Calculated properties

Q: What does MACE-MPA-0+D3(BJ) (machine-learned potential) give for ScAl6GaN8 (P3m1) (+3.6% uniaxial deformation along [0001], cell otherwise fixed)?
A: The strain energy E_s is 13.29 meV/atom and the uniaxial normal stress (compression negative) is 10.85 GPa.

Q: What does PBEsol give for Ca4Ir2Ni2AlGa (C2)?
A: The heat of formation is -0.45 eV/atom.

Task: estimate the HSE06 result for GaAl3SbAs3 (P3m1).
Answer: mean atomic volume 24.4 Å³/atom

Q: What does WC give for MgHf3N4 (I4/mmm)?
A: The mean density of states in a window of roughly ±0.2 eV centred on E_F is 0.201 states/eV per atom.

Task: estimate the AM05 result for Sr2Ag2PSb (P-6m2).
Answer: mean density of states in a window of roughly ±0.2 eV centred on E_F 0.050 states/eV per atom

Task: estimate the PBEsol result for EuPd3B (Pm-3m).
Answer: heat of formation -0.53 eV/atom

Task: estimate the r2SCAN result for CaBF5 (Pmn21).
Answer: 50th-percentile optical transition energy 18.02 eV

Q: What does MACE-MPA-0 (machine-learned potential) give for SrInB2O6 (R-3) (remark: without LO-TO splitting)?
A: The highest phonon wavenumber at q = 0 (without LO–TO splitting) is 1073 cm-1.

Q: What does AM05 give for La2BiAs (P4/mmm) (at 0.5 GPa)?
A: The mean density of states in a window of roughly ±0.2 eV centred on E_F is 0.121 states/eV per atom.

Q: What does r2SCAN+D4 give for C10H16N2S2 (P-1) (at 1 GPa)?
A: The calculated lowest direct band-gap energy E_dir is 2.819 eV.

Q: What does rev-vdW-DF2 give for SiSe2 (P-3m1) (-1% uniaxial deformation along [11-20]) (remark: doubtful: the gap is so narrow that the bands may be inverted)?
A: The CBM effective mass is 0.30 mₑ.

Task: estimate the PBEsol result for AuCu3-type YTl3 (remark: doubtful).
Answer: mean density of states in a window of roughly ±0.2 eV centred on E_F 0.476 states/eV per atom

Q: What does r2SCAN give for ordered GaP0.5Sb0.5 (P3m1) (ordered P3m1 structure with 38% unlike-atom pairs)?
A: The heat of formation is -0.28 eV/atom.

Task: estimate the PBEsol result for Fe7Pt (Cmmm) (-2% biaxial strain in the (010) plane).
Answer: longest Fe–X distance (X = first-shell neighbor) 3.005 Å and ε_⊥ (normal to the (010) plane) 1.373 %

Task: estimate the r2SCAN result for zircon-type LuVO4 (I41/amd) ((001) plane strained biaxially by -1.5%) (remark: doubtful).
Answer: hole conductivity effective mass (directional harmonic mean) 6.350 mₑ

Task: estimate the revTPSS result for Zn3AsCl3 (Pm).
Answer: calculated electronic band gap 1.32 eV